Calculated properties

AlSb [F-43m], vanadium (V, which isn't a vacancy) on Al's site
functional: HSE06 hybrid DFT
d_min(V–Sb), q = -1: 2.70 Å
displacement of V from the lattice site in charge state -1: 0.13 Å